With r2SCAN+rVV10, we obtain for a free-standing (111) film of 5 cation layers cut from cubic P-43m ZrO2 (with 2 × (O replaced by NH) on each face per 45 Å² cell) (remark: not checked against measurements; the film left that phase as it relaxed, and what it became depends on the search) a mean cation Bader charge in cation layer 1 (counted from the surface, mean of both faces) of 2.63 e, a mean cation Bader charge in cation layer 2 (counted from the surface, mean of both faces) of 2.70 e and a mean cation Bader charge in cation layer 3 (counted from the surface, mean of both faces) of 2.69 e.

Calculations on an m-Hf₀.₅Zr₀.₅O₂ (1̄11) slab in vacuum (P21/c, 2 cation layers) (hafnium and zirconium occupying alternate planes, 4 H₂O added to each face of the 44 Å² cell) with r2SCAN+rVV10 (remark: not checked against measurements) yield a mean cation Bader charge in cation layer 1 (counted from the surface, mean of both faces) of 2.67 e.

With r2SCAN+rVV10, we obtain for a free-standing (001) slab of tetragonal (P42/nmc) HfO₂ with 6 cation layers (planes indexed in a 3.6 × 3.6 × 5.2 Å lattice, strained by +1.5% along both in-plane axes, bare surfaces) (remark: not checked against measurements; it may have no barrier to the lower form; only metastable) a mean cation Bader charge in cation layer 1 (counted from the surface, mean of both faces) of 2.58 e, a mean cation Bader charge in cation layer 2 (counted from the surface, mean of both faces) of 2.64 e and a mean cation Bader charge in cation layer 3 (counted from the surface, mean of both faces) of 2.66 e.

Calculations on a wurtzite AlN (0001) slab model (space group P63mc, 6 cation layers, no substrate) (adsorption of NH₂⁻ at the positive polar face and H⁺ at the opposite face, each at an areal density of 4 per 33 Å², 2×2 cell) with r2SCAN+rVV10 (remark: not checked against measurements) yield a mean cation Bader charge in cation layer 1 (counted from the polarization's positive face) of 2.42 e, a mean cation Bader charge in cation layer 2 (counted from the polarization's positive face) of 2.41 e, a mean cation Bader charge in cation layer 3 (counted from the polarization's positive face) of 2.41 e, a mean cation Bader charge in cation layer 4 (counted from the polarization's positive face) of 2.41 e, a mean cation Bader charge in cation layer 5 (counted from the polarization's positive face) of 2.41 e and a mean cation Bader charge in cation layer 6 (counted from the polarization's positive face) of 2.41 e.

Calculations on a free-standing (01-11) film of 4 cation layers cut from hexagonal (P-3m1) La2O3 (indexed on a 3.9 × 3.9 × 6.1 Å cell, bare) with r2SCAN+rVV10 (remark: not checked against measurements) yield a mean cation Bader charge in cation layer 1 (counted from the surface, mean of both faces) of 2.07 e and a mean cation Bader charge in cation layer 2 (counted from the surface, mean of both faces) of 2.08 e.

With r2SCAN+rVV10, we obtain for a free-standing (110) film of 4 cation layers cut from rutile (P42/mnm) TiO2 (in-plane lattice relaxed, with areas as cut, bare) (remark: not checked against measurements) a mean cation Bader charge in cation layer 1 (counted from the surface, mean of both faces) of 2.31 e and a mean cation Bader charge in cation layer 2 (counted from the surface, mean of both faces) of 2.34 e.

With r2SCAN+rVV10, we obtain for a free-standing (100) film of 6 cation layers cut from cubic (fluorite, Fm-3m) CeO2 (with 4 H2O taken up on each face per 29 Å² cell) (remark: not checked against measurements) a mean cation Bader charge in cation layer 1 (counted from the surface, mean of both faces) of 2.43 e, a mean cation Bader charge in cation layer 2 (counted from the surface, mean of both faces) of 2.38 e and a mean cation Bader charge in cation layer 3 (counted from the surface, mean of both faces) of 2.38 e.